Calculated properties

Task: estimate the r2SCAN meta-GGA result for Cu3PdY2 (space group Pmm2).
Answer: Cu–Cu nearest-neighbor distance 2.39 angstrom, shortest Pd–Cu bond length 2.51 angstrom, shortest Y–Cu bond length 2.99 angstrom and shortest Y–Pd bond length 3.02 angstrom

Task: estimate the r2SCAN meta-GGA result for Cr3GaSe8Ti (space group R3m).
Answer: electron density-of-states effective mass 0.67 mₑ, effective density of states for electrons at room temperature 1.4e+19 cm⁻³, separation between the lowest conduction band and the next one of the same spin 0.33 eV, effective mass of a hole (m*h) 1.7 mₑ, density-of-states mass md* for holes 3.0 mₑ and effective DOS Nv (T = 300 K) 1.3e+20 cm⁻³

Q: What does r²SCAN+rVV10 give for Br6CaKY (space group P-31c)?
A: The Bader partial charge averaged over K sites is 0.86 e, the Bader partial charge averaged over Ca sites is 1.56 e, the Bader partial charge averaged over Y sites is 2.10 e and the Bader partial charge averaged over Br sites is -0.75 e.

Q: What does r²SCAN+rVV10 give for Ca4Ag3Bi8 (space group P-4m2)?
A: The real part of the relative permittivity at 633 nm is -10 and the imaginary part of the dielectric function at 633 nm is 7.5.